Formula; Symmetry; Case; Theory; Remark; Result
ZnLi2SiTe4; #82; -; hybrid DFT (HSE06); -; calculated bandgap 2.35 eV
Ac3Sb2N; #62; -; hybrid DFT (HSE06); -; calculated minimum direct band gap 0.55 eV
CuC2N3; #63; -; DD-r2SCANH with spin-orbit coupling; -; calculated bandgap 4.13 eV
Sc2Hf3O3; P63/mmc; -; DFT (r2SCAN); -; "crystallographic density Dx 9.93 g cm⁻³; decomposition energy (negative if stable) 188 meV atom⁻¹; cohesive energy 6.68 eV per atom; density of states at the Fermi level 0.51 per eV per atom"
WTa; #65; -; DFT (r2SCAN); -; average volume per atom 16.8 Å^3/atom
CdBaSiSe4; #40; -; r2SCAN+rVV10; -; average volume per atom 29.2 Å^3/atom
ScCa2Si2; #127; -; DFT (r2SCAN); the magnetic order is undecided; magnetic moment 0.00 Bohr magnetons per atom
AlGa2Nb; #119; -; r2SCAN+rVV10; -; "shear modulus 109 GPa; elastic modulus 260 GPa"
cubic Al3Zr (221); -; -; DFT (r2SCAN); -; γ_surf 1.40 J/m2
NbIn4Lu15N20; #160; H interstitial; DFT (r2SCAN); -; "Eb of one added H atom -0.95 eV; effective volume of one added hydrogen atom 4.4 Å³; M_tot(host cell + one H atom) − M_tot(host cell) 0.00 μ_B"
ZnV2TiC2; #194; -; DFT (r2SCAN); -; magnetic moment 0.00 Bohr magnetons per atom
WGe (110); #198; -; DFT (r2SCAN); -; electron work function 4.69 eV
Mn3Zr2Ge; #166; -; DFT (r2SCAN); -; formation energy per atom -0.34 eV per atom
Ti2Ba2Si3O12 (100); #198; -; DFT (r2SCAN); -; γ_surf 1.11 J/m2
GeSi3 (10-11); #166; -; r2SCAN+rVV10; -; γ_surf 1.59 J/m2
Pt2Pd2Ni (105); #139; -; DFT (r2SCAN); -; γ_surf 1.70 J/m2
CePbSi2O8; #119; -; DFT (r2SCAN); -; "crystallographic density Dx 5.99 g cm⁻³; decomposition energy (negative if stable) 98 meV atom⁻¹; cohesive energy 5.82 eV per atom"
Hf7AsO16; #1; -; DFT (r2SCAN); -; "crystallographic density Dx 9.75 g cm⁻³; decomposition energy (negative if stable) 76 meV atom⁻¹; cohesive energy 7.29 eV per atom"
Al2Mg2LiPTe4; #4; -; evGW0 from r2SCAN; -; minimum direct band gap (evGW0) 4.08 eV
ScRb3As2; #72; -; DFT (r2SCAN); -; "shear modulus 10 GPa; elastic modulus 24 GPa"
Rb2O2; Immm; -; DFT (r2SCAN); -; incompressibility 30 GPa
Hf12C8Sb8Te; #166; -; DFT (r2SCAN); -; "max. atomic moment 0.83 μ_B; magnetization 0.00 T; magnitude of the spin polarisation P at the Fermi energy 0.00 %; E(lowest non-FM order) − E(FM) -4 meV per magnetic atom"
CsNi12Be8CdAs4; Pmmm; -; DFT (r2SCAN); -; magnetic moment 0.00 Bohr magnetons per atom
AlSi29C29N; #8; -; hybrid DFT (HSE06); -; calculated bandgap 3.20 eV